{"formula": "AlIn4N2Sb3", "sg": "R3m", "xc": "DFT-PBEsol", "ΔEf [eV per atom]": 0.18}
{"formula": "CdCuO4Pb2", "sg": "P4mm", "xc": "r²SCAN+rVV10", "ΔEf [eV per atom]": -1.04}